[RPBE//rev-vdW-DF2] elementary step CH3CHCHCH2* + * → CH2CHCHCH2* + H* on Ru(10-11): transition-state energy relative to the adsorbed reactant = 0.44 eV
[RPBE//rev-vdW-DF2] NH* → H* + N* on Hf/N-terminated HfN(100) (remark: the program warned about an electronic state): transition-state energy relative to the adsorbed reactant = 2.30 eV
[RPBE//rev-vdW-DF2] WO2(CH3)Cl* dissociation into WO2Cl* and CH3* on W(110) (remark: an earlier saddle may be higher; the saddle is mainly another motion than the bond's breaking): transition-state energy relative to the adsorbed reactant = 0.67 eV
[optB88-vdW//rev-vdW-DF2] elementary step CH2CH(CH2)O* + * → CH2CH(CH)O* + H* on Mo(321) (remark: the same calculation in rev-vdW-DF2 missed its lab check): transition-state energy relative to the adsorbed reactant = 0.95 eV